compound & symmetry & method & result \\
\hline
Y4ZnPSe2 & P2/m & r2SCAN & resistivity times mean free path along worst axis 34.6 ×10⁻¹⁶ Ω m² \\
PrCr$_{2}$B$_{6}$ & No. 71 & r2SCAN & electrons per atom (filled shells, Pr 5d) 2.1; band centre from the Fermi level (filled shells, Pr 5d) -3.73 eV; electrons per atom (filled shells, Cr 3d) 5.0; band centre from the Fermi level (filled shells, Cr 3d) -2.85 eV; electrons per atom (filled shells, B 2p) 2.5; band centre from the Fermi level (filled shells, B 2p) -4.90 eV \\
C$_{18}$H$_{34}$N$_{4}$O$_{6}$ & No. 2 & r2SCAN+rVV10 & electrons per atom (filled shells, N 2p) 3.8; band centre from the valence band top (filled shells, N 2p) -5.86 eV \\
Ni$_{3}$Pt$_{2}$ & No. 2 & r2SCAN & plasma frequency 4.74 eV; rms Fermi velocity 3.48 ×10⁵ m/s; resistivity times mean free path 9.82 ×10⁻¹⁶ Ω m²; lowest plasma frequency 4.54 eV; highest plasma frequency 4.95 eV; resistivity times mean free path along best axis 9.05 ×10⁻¹⁶ Ω m² \\
YIrAl & Pbcm & r2SCAN & volume 19.6 Å³ per atom \\
Ca2MgRh3 & P63/mmc & r2SCAN & calculated band gap 0.00 eV \\
Gd2Ge2O7 & P41212 & r2SCAN & mean Bader charge (Gd) 2.23 e; mean Bader charge (Ge) 2.47 e; mean Bader charge (O) -1.34 e \\
AlSeI & No. 29 & r2SCAN+SOC & r2SCAN gap with the coupling 3.13 eV \\